Simulation summary

α-cristobalite SiO2(101) with 4.9 single silanols per nm², N atom (in C4H12NOSi; bonded to 2 C and Si; accepting an H bond from O) of the adsorbed product of the step O-SiH2(NEt2)* + N2O → O-SiH(NEt2)(OH)* + N2 (earlier: SiH2(NEt2)2 binds at O-H and loses NEt2 as HNEt2), coverage 0.61 per nm² by PBEsol ΔSCF on r2SCAN+rVV10 geometries (remark: its lab check passed, but had no case like this; the product may have lower forms) → N 1s core-level binding energy (CLBE, from the surface's pre-adsorption vacuum level, aligned to one measured peak) 404.15 eV
Ru(0001)-(2×2) with 0.25 ML of O in hcp sites, N atom (bonded to 3 C, and to Ru of the surface; one of 2 alike) of intact adsorbed 1,3-dimethylimidazol-2-ylidene, coverage 0.99 per nm² by PBEsol ΔSCF on r2SCAN+rVV10 geometries (remark: its lab check passed, but had no case like this; a bond of the surface opens) → N 1s core-level binding energy relative to EF (calibrated against one experimental peak) 400.64 eV
adsorbate-free Rh (111) facet, N atom (bonded to 2 C and Zr, and to Rh of the surface; one of 3 alike) of intact adsorbed Zr(NMe2)4, coverage 1.01 per nm² by PBEsol ΔSCF on r2SCAN+rVV10 geometries (remark: its lab check passed, but had no case like this) → N 1s core-level binding energy relative to EF (calibrated against one experimental peak) 398.63 eV
hydroxylated m-HfO2(-111) with terminal and bridging OH coverages of 2.3 and 2.3 nm⁻², N atom (in C6H18HfN3; bonded to 2 C and Hf, and to Hf of the surface; one of 2 alike) of reacted Hf(NMe2)4 (split into C6H18HfN3 (on Hf and O) and C2H7N (with H from the slab, with no bond to the surface)), coverage 0.76 per nm² by r2SCAN ΔSCF on r2SCAN+rVV10 geometries (remark: its lab check passed, but had no case like this; other products may be lower) → N 1s core-level binding energy (CLBE, from the surface's pre-adsorption vacuum level, aligned to one measured peak) 403.06 eV
NH2/NH-terminated β-Si3N4(0001) with 6.0 NH2 nm⁻² and 6.0 NH nm⁻², surface N atom (bonded to 2 Si, and to Hf of the adsorbate; 1.5 Å below the adsorbate-free surface's top heavy atom) beside the adsorbed product of the step N-H* + N-HfCl3* → (N)2HfCl2* + HCl (earlier: HfCl4 binds at N-H and loses Cl as HCl), coverage 0.67 per nm² by PBEsol ΔSCF on r2SCAN+rVV10 geometries (remark: its lab check passed, but had no case like this; the product may have lower forms) → N 1s core-level binding energy (CLBE, from the surface's pre-adsorption vacuum level, aligned to one measured peak) 400.04 eV, XPS chemical shift of N 1s from the substrate component -0.51 eV
adsorbate-free Cu (111) facet, N atom (in C6H6N; bonded to H and C, and to 2 Cu of the surface) of the adsorbed product of the step aniline → NHPh* + H* (aniline dissociates at a bond to H), coverage 1.14 per nm² by PBEsol ΔSCF on r2SCAN+rVV10 geometries (remark: its lab check passed, but had no case like this; the product may have lower forms) → N 1s core-level binding energy relative to EF (calibrated against one experimental peak) 397.98 eV
bare Si(100), with buckled dimers (p(2×2)), N atom (bonded to 2 C and Zr, and to Si of the surface; one of 2 alike) of intact adsorbed ZrCp(NMe2)3, coverage 0.85 per nm² by r2SCAN ΔSCF on r2SCAN+rVV10 geometries (remark: its lab check passed, but had no case like this; partly dissociated, with a bond stretched by over 18%) → N 1s core-level binding energy (CLBE, from the surface's pre-adsorption vacuum level, aligned to one measured peak) 404.34 eV
bare AlN(10-10), surface N atom (bonded to 3 Al; level with the surface's top heavy atom; one of 6 alike) by HSE06 ΔSCF on r2SCAN+rVV10 geometries (remark: its lab check passed, but had no case like this) → N 1s BE (vs. E_vac, one-point calibration to experiment) 400.19 eV, XPS chemical shift of N 1s from the substrate component -0.94 eV
bilayer model 2 of a-SiO2 on top of a-InGaZnO4, added N atom (bonded to 1 H at 1.01 Å and 2 Si at 1.69 to 1.70 Å; 5.9 Å into the amorphous SiO2 from the interface) at an O vacancy with added NH (charge 0; 6.3 Å into the amorphous SiO2 from the interface) in a stack by HSE06 ΔSCF (remark: atoms' shifts narrowly missed their lab check; one small model of the interface) → XPS binding energy of N 1s from the valence-band edge of amorphous InGaZnO4, with single-line calibration to experiment 395.68 eV
bare θ-TaN(0001), ending in Ta, surface N atom (bonded to 6 Ta; 1.5 Å below the surface's top heavy atom; one of 12 alike) by RPBE ΔSCF on r2SCAN+rVV10 geometries (remark: its lab check passed, but had no case like this) → N 1s core-level binding energy relative to EF (calibrated against one experimental peak) 397.80 eV, XPS chemical shift of N 1s from the substrate component -0.22 eV
bare GaN(10-10), surface N atom (bonded to 3 Ga, and to Si of the adsorbate; 0.2 Å above the adsorbate-free surface's top heavy atom) beside reacted SiMe3Cl (split into C2H6ClSi (on Ga and N) and CH3 (on Ga)), coverage 1.01 per nm² by PBEsol ΔSCF on r2SCAN+rVV10 geometries (remark: its lab check passed, but had no case like this; other products may be lower) → N 1s core-level binding energy (CLBE, from the surface's pre-adsorption vacuum level, aligned to one measured peak) 402.67 eV, XPS chemical shift of N 1s from the substrate component 0.59 eV
Mo(110)-(2×1) with 0.5 ML of O in threefold hollow sites, N atom (bonded to 2 C and Zr, and to Mo of the surface) of intact adsorbed Zr(NMe2)4, coverage 0.89 per nm² by r2SCAN ΔSCF on r2SCAN+rVV10 geometries (remark: its lab check passed, but had no case like this; partly dissociated, with a bond stretched by over 18%) → N 1s core-level binding energy relative to EF (calibrated against one experimental peak) 398.14 eV
gaseous (diisopropylamino)silane (SiH3(NiPr2)), N atom (bonded to 2 C and Si), isolated molecule by RPBE ΔSCF on r2SCAN+rVV10 geometries → N 1s BE (vs. E_vac, one-point calibration to experiment) 403.59 eV, N 1s CLS relative to N coordinated to 3 H in an isolated NH3 molecule -1.93 eV
Ir(111)-(2×2) with 0.25 ML of O in fcc sites, N atom (bonded to 3 H, and to Ir of the surface) of intact adsorbed NH3, coverage 0.98 per nm² by r2SCAN ΔSCF on r2SCAN+rVV10 geometries → N 1s core-level binding energy relative to EF (calibrated against one experimental peak) 400.20 eV
bare α-Al2O3(0001), N atom (bonded to 2 C and Zr, and to Al of the surface; one of 3 alike) of intact adsorbed Zr(NEtMe)4, coverage 0.73 per nm² by r2SCAN ΔSCF on r2SCAN+rVV10 geometries (remark: its lab check passed, but had no case like this) → N 1s core-level binding energy (CLBE, from the surface's pre-adsorption vacuum level, aligned to one measured peak) 403.45 eV
bare a-InGaZnO4 surface, N atom (in C9H17N2Zr; bonded to 2 C and Zr, and to Zn of the surface; one of 2 alike) of reacted ZrCp(NMe2)3 (split into C9H17N2Zr (on O and Zn) and C2H6N (on Ga)), coverage 0.86 per nm² by r2SCAN ΔSCF on r2SCAN+rVV10 geometries (remark: its lab check passed, but had no case like this; one small patch, and a learned potential made the glass; other products may be lower) → N 1s core-level binding energy (CLBE, from the surface's pre-adsorption vacuum level, aligned to one measured peak) 404.62 eV
bare C54-phase TiSi2(001), N atom (in C8H24N4Ta; bonded to 2 C and Ta; N-C 1.44 to 1.45 Å, N-Ta 2.03 Å) of reacted Ta(NMe2)5 (split into C8H24N4Ta (on Si and Ti) and C2H6N (on Ti)), coverage 0.64 per nm² by PBEsol ΔSCF on r2SCAN+rVV10 geometries (remark: its lab check passed, but had no case like this; the thin slab distorts; the surface is metastable, as it has a lower form; other products may be lower) → N 1s core-level binding energy relative to EF (calibrated against one experimental peak) 398.25 eV
bare RuAl(110) surface, N atom (bonded to 2 C and Ti, and to Ru of the surface; one of 2 alike) of intact adsorbed Ti(NMe2)4, coverage 1.00 per nm² by RPBE ΔSCF on r2SCAN+rVV10 geometries (remark: its lab check passed, but had no case like this) → N 1s core-level binding energy relative to EF (calibrated against one experimental peak) 398.54 eV
o-phase Hf0.5Zr0.5O2 MIM stack with TiN(111) as both electrodes, N atom (bonded to 3 Ti at 2.10 to 2.15 Å and 2 Zr at 2.15 to 2.19 Å; 3.6 Å from the defect's centre; 1.3 Å outside the electrode's outer plane that the polarization points towards) at Al on Ti's site (in the electrode's outer plane that the polarization points towards) in a stack by LAK ΔSCF on r2SCAN geometries (remark: atoms' shifts narrowly missed their lab check; one small model of the interface; includes a wider rearrangement of the stack; atoms move off their sites; the stack's own moments are left out) → N 1s core-level binding energy referenced to EF and calibrated against one experimental peak 397.00 eV, N 1s XPS peak shift on the binding-energy scale, measured from the mean position inside the defect-free electrode 0.01 eV
hydroxyl-covered wurtzite-type ZnO(0001) bearing 5.6 bridge-bonded OH groups per square nanometer, N atom (in C6H6N; bonded to H and C, and to Zn of the surface) of the adsorbed product of the step OH* + aniline → NHPh* + H2O, coverage 0.92 per nm² by r2SCAN ΔSCF on r2SCAN+rVV10 geometries (remark: the slab has an unscreened polarization field; the slab's own field lowers the top's lines by roughly 0.2 eV against the substrate's; the product may have lower forms) → N 1s core-level binding energy (CLBE, from the surface's pre-adsorption vacuum level, aligned to one measured peak) 400.84 eV
gaseous tetrakis(dimethylamino)germane (Ge(NMe2)4), N atom (bonded to 2 C and Ge; one of 4 alike), isolated molecule by PBEsol ΔSCF on r2SCAN+rVV10 geometries → N 1s BE (vs. E_vac, one-point calibration to experiment) 403.79 eV, N 1s CLS relative to N coordinated to 3 H in an isolated NH3 molecule -1.73 eV
HfO2/GaN(0001), mean line of the regular N atoms inside the GaN in a stack by HSE06 ΔSCF (remark: one small model of the interface) → EB(N 1s) vs. GaN VBM, calibrated on one measured line 395.26 eV
adsorbate-free Co (0001) facet, N atom (bonded to 2 H and C, and to Co of the surface) of intact adsorbed aniline, coverage 1.19 per nm² by PBEsol ΔSCF on r2SCAN+rVV10 geometries (remark: its lab check passed, but had no case like this) → N 1s core-level binding energy relative to EF (calibrated against one experimental peak) 400.38 eV
bare TiN(100), surface N atom (bonded to 5 Ti, and to Zr of the adsorbate; 0.2 Å above the adsorbate-free surface's top heavy atom) beside intact adsorbed ZrCp(NMe2)3, coverage 0.86 per nm² by r2SCAN ΔSCF on r2SCAN+rVV10 geometries (remark: its lab check passed, but had no case like this) → N 1s core-level binding energy relative to EF (calibrated against one experimental peak) 397.32 eV, XPS chemical shift of N 1s from the substrate component 0.11 eV, initial-state N 1s chemical shift referenced to the substrate signal 0.19 eV, N 1s core-level shift from the substrate line (final-state part only) -0.08 eV
metal-insulator-metal stack of amorphous HfO2 and amorphous SiO2 with TiN(001) electrodes (oxygen excess of 1.7 nm⁻²), mean line of the regular N atoms inside the electrode in a stack by PBEsol ΔSCF on r2SCAN geometries (remark: one small model of the interface) → N 1s core-level binding energy referenced to EF and calibrated against one experimental peak 397.40 eV
adsorbate-free Al (111) facet, N atom (bonded to 2 C, and to Al of the surface) of intact adsorbed pyridine, coverage 0.91 per nm² by PBEsol ΔSCF on r2SCAN+rVV10 geometries (remark: its lab check passed, but had no case like this) → N 1s core-level binding energy relative to EF (calibrated against one experimental peak) 399.45 eV
amorphous Ta2O5 film with TiN(001) top and bottom electrodes and 5.2 × 10¹⁴ cm⁻² of extra oxygen, N atom (bonded to 5 Ti at 2.11 to 2.16 Å; in the electrode's outer plane) in a stack by PBEsol ΔSCF on r2SCAN geometries (remark: atoms' shifts narrowly missed their lab check; one small model of the interface) → N 1s core-level binding energy referenced to EF and calibrated against one experimental peak 396.66 eV, EB(N 1s) − mean EB(N 1s, electrode interior) -0.81 eV, N 1s XPS shift (initial-state part, referenced to the average peak position inside the electrode) -0.69 eV, final-state effect on the nitrogen 1s binding energy relative to the average inside the electrode -0.12 eV